{"formula": "N adatom on bare InAs(110)", "xc": "HSE06//r2SCAN+rVV10", "remark": "the same calculation in r2SCAN+rVV10 missed its lab check on barriers; the adatom is metastable, as it's lower once it enters or rearranges the surface; it may sink or react before it hops", "hopping diffusion barrier in the easiest direction [eV]": 1.158}
{"formula": "wurtzite AlN", "sg": "P63mc", "case": "O on N's site next to Zn on Al's site, charge 0, atom: O with 3 Al at 1.87 to 1.88 Å and 1 Zn at 2.25 Å, part of the defect", "xc": "PBEsol ΔSCF on r2SCAN geometries", "remark": "such values missed their lab check", "core-level O 1s binding-energy shift (relative to O on N's site at charge +1) [eV]": -1.11}